Calculated properties

crystal  symmetry  case  theory  remark  result
clean TiN(100)  -  Br atom (in Br3Si; bonded to Si) of reacted SiBr4 (split into Br3Si (on Ti) and Br (on Ti)), areal coverage of 0.86 per square nanometer  RPBE ΔSCF on r2SCAN+rVV10 geometries  its lab check passed, but had no case like this; other products may be lower; a charge-transfer final state, so the main line may lie higher  Br 3d5/2 core-level binding energy relative to EF (calibrated against one experimental peak) 69.78 eV
monoclinic zirconium(IV) oxide  P2_1/c  complex of a Cl-on-O substitution and a C-on-O substitution, energetically preferred configuration in each charge state  HSE  not checked against measurements  formation energy change ΔE_form at the VBM for defect charge -1 and a -1.5% hydrostatic change in cell volume 382 meV; formation energy change ΔE_form at the VBM for defect charge -1 and a +1.5% hydrostatic change in cell volume -319 meV; formation energy at -2% (001) biaxial strain relative to the unstrained crystal, charge state -1, Fermi level at the valence band maximum 390 meV; formation energy at +2% (001) biaxial strain relative to the unstrained crystal, charge state -1, Fermi level at the valence band maximum -384 meV; ΔEf (q = -1, EF = E_VBM) at -1% strain under uniaxial stress along [100] 199 meV; ΔEf (q = -1, EF = E_VBM) at +1% strain under uniaxial stress along [100] -183 meV
SiO2(101) (α-cristobalite, 4.9 single silanols/nm²)  -  band of the Hf-O stretch of O bonded to C and Hf (mixed with the bend of OH bonded to Hf and Si; one mode per cell) at the reacting site after the step O-HfCl3* + MeOH → O-HfCl2(OMe)* + HCl (earlier: HfCl4 binds at O-H and loses Cl as HCl), cell area 1.6 nm²  r2SCAN+rVV10  the product may have lower forms; less sure, as it couples to atoms that were held  assigned motion's contribution to the vibrational band 60 %
NiAl (nickel monoaluminide)  Pm-3m  Ti randomly substituted for Al, defect-to-lattice-site ratio 6.1:100, corresponding to 12% of the aluminum positions  GGA-PBEsol  -  density of states at the Fermi level 0.43 states/(eV atom)
Si0.5Ge0.5(100)-(2×1), with one Cl on each dimer atom  -  C atom (in C2H5; bonded to 3 H and C) of reacted AlEt3 (split into C4H10AlCl (with Cl from the slab, with no bond to the surface) and C2H5 (on Si)), coverage 0.82 per nm²  r2SCAN on r2SCAN+rVV10 geometries  one random arrangement of the alloy; other products may be lower  C Bader charge (ground state) 0.01 e; C Bader charge (core-hole state, incl. hole charge) -1.09 e; screening electrons gained by the adsorbate with the core hole (Bader count, which overstates charge transfer) 0.18
NiSi (nickel monosilicide)  Pnma  F randomly substituted for Si, Si-site fraction 6%, overall site fraction 3.1/100, no phonons, direction-averaged  r2SCAN + Kubo-Greenwood on PBEsol geometries  a cell changed shape, which a film might not allow  ρ_res 86.3 uOhm cm; specific residual resistivity of the defects ρ0/c 28 μΩ cm per % of sites
gaseous Co(PF3)2  -  name: bis(trifluorophosphine)cobalt  G0W0@ωB97X-D3(BJ)//ωB97X-D3(BJ)  not checked against measurements  IE of occupied level 19, numbered from the top with degenerate levels merged 38.2 eV; IE of occupied level 20, numbered from the top with degenerate levels merged 39.7 eV
β-trisilicon tetranitride  P6_3/m  Tc-on-Si substitution, total magnetic moment 1 μB for q = +2 and 2 μB for q = +1  DD-r2SCAN  -  ΔQ (+2/+1) 1.40 amu^½ Å; maximum ionic displacement between the +2 and +1 charge states 0.10 Å
CuAu-type In0.5Ga0.5As  -  complex of an In-site vacancy and a S-on-As substitution, In and Ga in alternate (001) planes (the real alloy is mostly random), charge -2, Cs symmetry, local vibrational mode: the only one  r²SCAN  may lie within the host's longitudinal optical band  vibrational isotope shift Δν in the harmonic approximation with the defect's S changed from ³²S to ³⁴S -5.6 cm^-1
KTaO3 perovskite  -  (110) film at -2% biaxial strain, space group Cmmm  r2SCAN+rVV10  not checked against measurements  effective coordination number (ECN) of tantalum 6; maximum Ta displacement from the ideal position 0.00 Å; maximum O displacement from the ideal position 0.00 Å
the aqueous cleavage of the Si-N bond of Si(NHSiH3)F2-NHSiH3 (a cluster model of silicon nitride) by HF2⁻  -  3 further explicit waters, etchant at 1 mol/L, associative path  LC-ωPBE-D3(BJ)/SMD//B3LYP-D4  this method missed its lab check  ΔG(TS3, Si–O formation) vs. separated reactants at 25 °C 29.8 kJ/mol; Gibbs free energy change from the separated reactants to the fourth intermediate (an adduct) at 25 °C 6.8 kJ/mol; G_TS4 − ΣG(isolated reactants) at 25 °C (cleavage of the Si–N bond and transfer of H) 14.5 kJ/mol
polar orthorhombic (Pca21) ZrO2 with Al on 12.5% of the cation sites and compensating vacancies on 3.12% of the O sites, with the dopants clustered on neighbouring sites  -  stress-free, Zr28Al4O62 cell, single domain, axis 1 the long one and 3 along the polarization as counted from fluorite  GGA-PBEsol  not checked against measurements  stiffness tensor element c11 270 GPa; stiffness tensor element c22 332 GPa; stiffness tensor element c33 339 GPa; stiffness tensor element c23 98 GPa; stiffness tensor element c13 72 GPa; stiffness tensor element c12 101 GPa
an extra Mo atom in amorphous ZrO2  -  charge +5, mean over cells' lowest sites  r²SCAN  this method missed its lab check; a learned potential made the glass  shortest Mo–X distance (X = any atom) 1.83 Å
GeH4 on the (111) face of fluorinated bixbyite Y2O3 with 3.1 bridging F/nm²  -  molecular adsorption, coverage 0.52 nm⁻²  RPBE-D3//r2SCAN+rVV10  not checked against measurements  adsorption energy, defined as E(adsorbate/surface) − E(surface) − E(free adsorbate) -0.45 eV
the gas-phase ligand exchange MoHCl3 + BH3 → MoH2Cl2 + BH2Cl  -  -  PBE0-D3(BJ)//ωB97X-D3(BJ)  not checked against measurements  enthalpy change from reactants to products at 298 K 41.2 kJ/mol
IrSi (iridium monosilicide)  Pnma  vacancy-mediated Ag diffusion, Ir-site species + V_Ir pair, cell setting with b < a < c  r²SCAN  this method missed its lab check; an upper bound  Ea for diffusion at constant cv 3.23 eV
TiO2 (titanium(IV) oxide)  P4_2/mnm  (111) slab, rutile-type structure, 15.3 Å slab, relaxed in the 1×1 cell, a corrugated cut whose sides interlock by 0.24 Å, with O outermost on both sides, on one of the slab's two faces, for the Ti atom 1.03 Å below the outermost atom  r²SCAN  may depend on the slab's thickness; the clean faces are a reconstruction, which may need heat to form  outward displacement from the ideal bulk position -0.68 Å; in-plane shift Δr∥ from the bulk lattice site 1.79 Å; q_Bader 2.32 e; d_min(Ti-O) 1.812 Å
NbN (niobium(III) nitride)  P-6m2  Cl diffusing interstitially, in its equilibrium configuration Cl kicks out a host N atom and occupies its site  r2SCAN+rVV10 on rescaled r2SCAN geometries  not checked against measurements; the small cell strains the interstitial, raising its energy; the small cell strains the saddle, raising its energy; a lower path may have been missed; reaching this path from the most stable site may cost more  Em (3D diffusion, without ZPE) 4.16 eV; Em for 3D diffusion (incl. r2SCAN ZPE) 4.15 eV
fluorine-passivated Si(100)-2×1 surface with a single F on every dimer atom  -  N atom (in C2H6N; bonded to 2 C, and to Si of the surface) of reacted ZrCp(NMe2)3 (split into C9H17FN2Zr (with F from the slab, on F) and C2H6N (on Si)), areal coverage of 0.85 per square nanometer  PBEsol ΔSCF on r2SCAN+rVV10 geometries  its lab check passed, but had no case like this; other products may be lower  N 1s core ionization energy (relative to the vacuum level of the surface with no adsorbate, calibrated using one experimental peak) 404.11 eV
OsAl  Pm-3m  dissolved Zr, rich limits set by the pure elements or spontaneous vacancies, ignoring other compounds  RPBE on r2SCAN geometries  the same calculation in r2SCAN missed its lab check; this route is in doubt  Q (V_Os mechanism, equilibrium, Os-rich, from the most stable site) 4.95 eV; Os-rich equilibrium activation enthalpy of diffusion via V_Al, with its most stable site as the zero of energy 5.57 eV; Al-rich equilibrium activation enthalpy of diffusion via V_Os, with its most stable site as the zero of energy 3.21 eV; Q (V_Al mechanism, equilibrium, Al-rich, from the most stable site) 6.73 eV
amorphous In-Ga oxide (In:Ga = 3:1)  -  O atom (bonded to 3 In; to 4 In without the defect; 2.40 Å from the defect) at an O vacancy holding one H (charge -1; as H on metal; the missing O was bonded to 4 In; nearest metals In at 1.7 Å, In at 2.3 Å, In at 2.4 Å, In at 2.7 Å and In at 3.2 Å)  HSE06 on r2SCAN geometries  such values missed their lab check; a learned potential made the glass; it may ionize in a larger cell; metals trap two of the electrons, and in HSE06 such forms are almost never as stable as charge +1  ¹⁷O quadrupole coupling constant (C_Q) 3.91 MHz
Ti2CN  I4_1/amd  vacancy-mediated Mg diffusion, ordered alloy, substitutional on the Ti site, paired with a Ti vacancy  PBEsol on r2SCAN geometries  not checked against measurements  vacancy–solute binding energy, positive for attraction -0.06 eV
antiferrodistortive strontium titanium trioxide  -  Ru-on-Ti substitution, total magnetic moment 1 μB for q = -1 and 0 μB for q = -2  r²SCAN  the carrier changes its orbital on the way; depends on the cell's size; may include a distortion of the host itself; such barriers missed their lab check, and real ones can be far lower  Eb,n (classical, CC diagram, q = -1 before capture) 0.01 eV; electron capture barrier from Marcus theory (initial charge state -1) 0.01 eV; Eb (Marcus), hole capture, q = -2 1.02 eV
free-standing ZrO2 slab (parent phase: polar orthorhombic Pca21, orientation: (100), cation layers: 6)  -  polar axis ∥ c, uncapped, 1×2 cell, Zr-site Nd doping in the surface cation plane, 2 Nd and 1 O vacancy per 51 Å²  one-shot HSE06 on r2SCAN+rVV10 orbitals and geometries  not checked against measurements; the doped film is only metastable  Nd substitution energy, hexagonal Nd2O3 consumed and monoclinic ZrO2 produced -0.139 eV per Nd
loss of one F atom from adsorbed SiH2F2 to the surface, forming SiH2F* and F*, on Si-terminated Mo5Si3(110)  -  -  rev-vdW-DF2  this method missed its lab check; it probably has a faster way to split  transition-state energy relative to the adsorbed reactant 1.38 eV; transition-state energy relative to the gas-phase reactant 0.18 eV
(0001)-oriented α-Al2O3 with a hydroxylated surface (15.3 bridging OH sites/nm²)  -  band of the O-H stretch of hydrogen-bonded OH bonded to three Al (one mode per cell) at the reacting site after the step O-SiMe3* + Al2Me6 → O-Al2Me5* + SiMe4 (earlier: SiMe3(NMe2) binds at O-H and loses NMe2 as HNMe2), cell area 1.4 nm²  rev-vdW-DF2  such values missed their lab check in r2SCAN+rVV10; the product may have lower forms  harmonic frequency ω 3039 cm^-1
V_O in amorphous In-Zn-O (In:Zn = 1:3 at. ratio)  -  avg. over sites  DD-PBE0 + transition-state theory with r2SCAN prefactors  a learned potential made the glass; not checked against measurements; only 14 of 28 sites gave a value; in r2SCAN it would probably ionise first at most sites; a larger cell would probably lower r2SCAN's barrier at most sites  log10 of the vacancy hop rate (s⁻¹), lowest-barrier hop, charge state 0, 250 °C -0.5
AlH3(N(CH3)3) adsorbed on Al-terminated RuAl(100) precovered with 13.0 F per nm²  -  surface cell area 1.07 nm²  rev-vdW-DF2  this method missed its lab check on clean surfaces; the layer rearranges into a higher form than its reference, and a lower one may exist; an adsorbed state may be short-lived  energy of adsorption (negative = exothermic) -2.15 eV; ΔΔE_ads vs. clean surface (positive = weaker binding) -0.04 eV
gaseous Zr(SiH3)Cl3  -  name: trichloro(silyl)zirconium  binary-encounter-Bethe (BEB) theory on G0W0 levels//ωB97X-D3(BJ)  not checked against measurements  σ_ion (total, electron impact, 70 eV) 19.1 Å²; σ_ion (total, electron impact, 100 eV) 18.1 Å²; σ_ion (total, electron impact, 200 eV) 13.8 Å²; σ_ion (total, electron impact, 500 eV) 7.83 Å²; σ_ion (total, electron impact, 1000 eV) 4.68 Å²
GaN (gallium mononitride)  -  complex of a Be-on-Ga substitution and an Al-on-Ga substitution, q = 0, S = 1/2, approximate Cs symmetry  r2SCAN on HSE06 geometries  -  spin population summed over all Al atoms 0.00 electrons; spin population summed over all Be atoms 0.00 electrons; spin population summed over all Ga atoms -0.01 electrons; spin population summed over all N atoms 1.01 electrons
TaN (tantalum(III) nitride)  P-62m  vacancy-mediated Co diffusion, substituting for Ta, as a complex with a vacant Ta site  optB86b-vdW on r2SCAN geometries  not checked against measurements; may not be converged with the cell's size  vacancy–solute binding energy, positive for attraction -0.23 eV
Hf-doped 2H-WS2 (P63/mmc) with 4.17% of W sites substituted (7.7×10²⁰ cm⁻³)  -  layered bulk, neutral dopants in a periodic supercell, undoped r2SCAN+rVV10 lattice parameters, without SOC  TASK on r2SCAN+rVV10 geometries  not checked against measurements; its carriers just fill a band of the ordered array, and might be free in a random alloy  energy of the lowest split conduction-band-edge level in the doped crystal relative to the undoped edge -0.033 eV; spectral weight of the lowest CBM-derived level 19 %; dopant-induced shift of the second-lowest CBM sublevel 0.030 eV; spectral weight (split conduction band edge, 2nd-lowest level) 35 %; 3rd-lowest CBM sublevel shift (doped minus undoped) 0.090 eV; spectral weight of the third-lowest level into which the conduction band edge splits 39 %